Computed values

Task: estimate the PBEsol result for a neutral Zr vacancy in LaZrGe (P4/nmm) (24-atom cell).
Answer: density of states within about 0.4 eV of the Fermi energy 1.131 states/eV per atom

Q: What does HSE06 give for a neutral vacant Se site (VSe) in Cd6SSe2Te3 (P-4m2, tetragonal) (24-atom cell)?
A: The theoretical max. energy gap near EF is 1.415 eV and the theoretical gap between the highest occupied and lowest unoccupied levels is 1.415 eV.

Q: What does HSE12 give for P on the Sb site (PSb) in a sheet of GeSbTe3 (1 in 8)?
A: The density of states within about 0.4 eV of the Fermi energy is 0.376 states/eV per atom.

Task: estimate the r2SCAN result for the LaSb2Ti (100) surface (P4/nmm, tetragonal) (12.7 Å film).
Answer: surface energy 1.08 J m-2

Task: estimate the r2SCAN result for Zr on the Gd site (ZrGd) in Ag2Gd (I4/mmm, tetragonal) (1 in 9).
Answer: density of states within about 0.4 eV of the Fermi energy 0.434 states/eV per atom, spin polarization near the Fermi level 6.08 %, net spin magnetic moment per cell 58.35 Bohr magnetons and maximum site-projected spin moment 7.168 Bohr magnetons

Task: estimate the r2SCAN result for the (110) surface of Li2O (P42/mnm) (9.1 Å film).
Answer: ionization potential 3.32 eV

Q: What does r2SCAN give for Pd on the Cu site (PdCu) in Al3BaCu2 (P6/mmm, hexagonal) (1 in 12)?
A: The energy of substitution is -1.18 eV.

Q: What does HISS give for the Co2La (11-20) surface (P6/mmm, hexagonal) (5.8 Å film)?
A: The theoretical electronic band gap is 0.00 eV.

Task: estimate the PBEsol result for a neutral vacant Se site (VSe) in a sheet of Br2PtSe2 (20-atom cell) (remark: doubtful).
Answer: ionization potential 5.96 eV

Task: estimate the HSE06 result for Pt on the Al site (PtAl) (site 3 of 3) in Al5W (P6322, hexagonal) (1 in 30).
Answer: energy of substitution -1.45 eV

Task: estimate the r2SCAN result for S on the O site (S_O) (site 1 of 3) in magnesium orthovanadate (Cmce, orthorhombic) (1 in 16).
Answer: energy of substitution 4.24 eV

Task: estimate the r2SCAN result for Sn on the As site (SnAs) in AsPSb2Sc4 (P2/m, monoclinic) (1 in 4).
Answer: density of states within about 0.4 eV of the Fermi energy 0.222 states/eV per atom

Q: What does PBEsol give for Pd on the Al site (Pd_Al) in AlV3 (Pm-3n, cubic) (1 in 8) (remark: doubtful)?
A: The net spin magnetic moment per cell is 0.000 Bohr magnetons.

Task: estimate the MACE-MPA-0 (machine-learned potential) result for Fe5Ni (C2/m, monoclinic) (remark: not the ground state).
Answer: bulk modulus K 107 GPa

Task: estimate the PET-OMAD-S (machine-learned potential) result for C4NbScTi2 (Imma, orthorhombic).
Answer: Debye temperature ΘD from the average sound velocity 804.1 K

Q: What does optB88-vdW give for Sb4Ti (Cmmm, orthorhombic)?
A: The density of states within about 0.4 eV of the Fermi energy is 0.740 states/eV per atom.